r2SCAN predicts that chromium orthoniobate in I41md has a formation energy from the elements of -2.7 eV per atom.
r2SCAN predicts that TlYLi in P-62m has a formation energy from the elements of -0.4 eV per atom.
PBE gives lead fluosilicate in R3 a formation energy from the elements of -2.9 eV per atom.
r2SCAN predicts that EuSc4S5 in R-3m has a formation energy from the elements of -2.2 eV per atom.
PBE0 predicts that SrLu2Al2O7 in I4/mmm has a formation energy from the elements of -3.3 eV per atom.
r2SCAN predicts that C40 CrSi2 in P6222 has a formation energy from the elements of -0.2 eV per atom. As measured, CrSi2 (P6222) has a formation enthalpy of -0.3472 eV/atom (hexagonal, 298 K).
r2SCAN+rVV10 predicts that Cr5Cu2Se8 in Pm has a formation energy from the elements of -0.7 eV per atom.
r2SCAN+rVV10 gives Cs2Se2 in Immm a formation energy from the elements of -1.1 eV per atom.
PBE predicts that half-Heusler RuHfSb has a formation energy from the elements of -0.5 eV per atom.
r2SCAN+U predicts that MnCsO2 in C2/c has a formation energy from the elements of -1.9 eV per atom.
optB86b-vdW gives GaAgTi2 in I4/mmm a formation energy from the elements of -0.2 eV per atom.
r2SCAN+rVV10 predicts that KAlC2O6 in C2/c has a formation energy from the elements of -2.1 eV per atom.